Calculated properties

r2SCAN+rVV10 run on pristine (1̄11) facet of m-ZrO₂, surface Zr atom (bonded to 6 O, and to F of the adsorbate; 0.9 Å below the adsorbate-free surface's top heavy atom; one of 3 alike) beside reacted SF4 (split into F3S (on O and Zr) and F (on Zr)), 0.75 nm⁻² coverage (remark: other products may be lower) finished: shortest Zr–O bond length = 2.00 Å, d_max(Zr–O) = 2.55 Å, Zr–F bond length to the adsorbate = 2.29 Å